Computed values

compound; symmetry; system; functional; remark; result
D022 niobium trialuminide; -; Ta atom occupying an Al lattice site (site 2 of 2), 1 out of 27; r²SCAN; -; density of states within about 0.4 eV of the Fermi level 0.261 states/eV per atom
Ir5Ti6; Cmmm; neutral interstitial Ir, cell size N_atoms = 33; PBEsol; -; density of states within about 0.4 eV of the Fermi level 0.864 states/eV per atom
VMnIrNi; Pmmm; -; PBEsol; doubtful; "density of states within about 0.4 eV of the Fermi level 0.798 states/eV per atom; spin polarisation near the Fermi level -3.25 %; largest spin moment on one atom 1.889 μB"
SnTa3; Pm-3n; Pb atom occupying a Ta lattice site, 1 out of 24; PBEsol; -; density of states within about 0.4 eV of the Fermi level 0.764 states/eV per atom
Pt4Se10Sn; P-3m1; -; r2SCAN+D3(BJ); -; density of states within about 0.4 eV of the Fermi level 0.154 states/eV per atom
HfS2Se2V; -; Te atom occupying a Se lattice site (next to 2 Hf and 1 V) in a sheet, 1 out of 12; PBEsol; -; "density of states within about 0.4 eV of the Fermi level 0.507 states/eV per atom; spin polarisation near the Fermi level 59.58 %; net spin moment of the cell 6.456 μB; largest spin moment on one atom 1.073 μB"
AgPd2Te4; I4_1/amd; -; SOGGA; -; density of states within about 0.4 eV of the Fermi level 0.577 states/eV per atom
CaGaGeRh2; I4mm; neutral Rh vacancy, cell size N_atoms = 25; HSE06; -; density of states within about 0.4 eV of the Fermi level 0.384 states/eV per atom
Ge2La3Pt4Si2; Immm; neutral interstitial La, cell size N_atoms = 33; r²SCAN; -; density of states within about 0.4 eV of the Fermi level 0.552 states/eV per atom
GaPt2Ti; Pmmn; neutral Ti antisite on the Pt site, cell size N_atoms = 32; r²SCAN; -; density of states within about 0.4 eV of the Fermi level 0.565 states/eV per atom
Co2NbSn; Pmma; -; PBEsol; -; "density of states within about 0.4 eV of the Fermi level 0.792 states/eV per atom; spin polarisation near the Fermi level -9.89 %; largest spin moment on one atom 0.622 μB"
CoFe2Ge; F-43m; Mo atom occupying a Ge lattice site, 25% Mo-doped; LDA+SOC; -; "density of states within about 0.4 eV of the Fermi level 0.910 states/eV per atom; net spin moment of the cell 19.57 μB; largest spin moment on one atom 2.692 μB; largest orbital moment on one atom, in size 0.067 μB"
As2Rb3; C2/c; neutral interstitial Li atom, cell size N_atoms = 30; r²SCAN; -; density of states within about 0.4 eV of the Fermi level 0.760 states/eV per atom
CCrFe2Ga; P4/mmm; neutral Fe antisite on the Cr site, cell size N_atoms = 30; PBEsol; -; "density of states within about 0.4 eV of the Fermi level 0.889 states/eV per atom; spin polarisation near the Fermi level -18.17 %; net spin moment of the cell 17.2 μB; largest spin moment on one atom 1.268 μB"
Ti5Ni7; P-3m1; -; r²SCAN; -; density of states within about 0.4 eV of the Fermi level 1.178 states/eV per atom
SrAgCuGe2; I-4m2; Al substituting for Ge, 25% Al; r2SCAN+SOC; -; density of states within about 0.4 eV of the Fermi level 0.326 states/eV per atom
EuFe2Si2; I4/mmm; Ru atom occupying a Fe lattice site, 1 out of 10; PBEsol; doubtful; "density of states within about 0.4 eV of the Fermi level 1.862 states/eV per atom; spin polarisation near the Fermi level 68.61 %; net spin moment of the cell 29.33 μB; largest spin moment on one atom 6.590 μB"
4H-BaCrO3; P63/mmc; La substituting for Ba (site 1 of 2), 1 in 8; r²SCAN; not the ground state; "density of states within about 0.4 eV of the Fermi level 0.419 states/eV per atom; spin polarisation near the Fermi level 100 %; net spin moment of the cell 17 μB; largest spin moment on one atom 2.128 μB"
MgSc2Si2; P4/mbm; -; HSE06; -; density of states within about 0.4 eV of the Fermi level 0.273 states/eV per atom
Ba2Au; I4/mmm; neutral Au vacancy, 27-atom cell; PBEsol; -; density of states within about 0.4 eV of the Fermi level 0.943 states/eV per atom
SnTiV2; P4_2/mmc; neutral Ti vacancy, cell size N_atoms = 32; r2SCAN+D3(BJ)+SOC; -; density of states within about 0.4 eV of the Fermi level 1.196 states/eV per atom
Ge5La; Immm; -; HSE06; -; density of states within about 0.4 eV of the Fermi level 0.345 states/eV per atom
Ba3O9Sc2Zr; P-3m1; neutral Ba vacancy (site 1 of 2), cell size N_atoms = 30; OFR2; -; density of states within about 0.4 eV of the Fermi level 0.964 states/eV per atom
Ag2In4LaPd; R-3m; -; r²SCAN; -; density of states within about 0.4 eV of the Fermi level 0.404 states/eV per atom
Rh4Sc5Sn; P4/mmm; -; PBEsol; -; density of states within about 0.4 eV of the Fermi level 0.458 states/eV per atom
Mo2N4TaW; P-3m1; Mn atom occupying a Mo lattice site, 1 out of 8; r²SCAN; -; "density of states within about 0.4 eV of the Fermi level 0.350 states/eV per atom; spin polarisation near the Fermi level 9.61 %; net spin moment of the cell 3.579 μB; largest spin moment on one atom 3.610 μB"
AgPt3; I4/mmm; Mg atom occupying an Ag lattice site, 1 out of 8; PBEsol; -; density of states within about 0.4 eV of the Fermi level 1.049 states/eV per atom
In2N4NbTa; P-6m2; -; rev-vdW-DF2; -; density of states within about 0.4 eV of the Fermi level 0.088 states/eV per atom
Al3MoSc4; I4/mmm; neutral Sc antisite on the Al site (8-fold site), cell size N_atoms = 32; HSE06; -; density of states within about 0.4 eV of the Fermi level 0.440 states/eV per atom
C2GeSi3; P1; -; vdW-DF2; -; density of states within about 0.4 eV of the Fermi level 0.108 states/eV per atom
GaSn3Zr5; P6_3/mcm; Al atom occupying a Sn lattice site, 1 out of 12; HSE06; -; density of states within about 0.4 eV of the Fermi level 0.518 states/eV per atom
Hf3MnN; Cmcm; -; r2SCAN+rVV10; -; density of states within about 0.4 eV of the Fermi level 0.787 states/eV per atom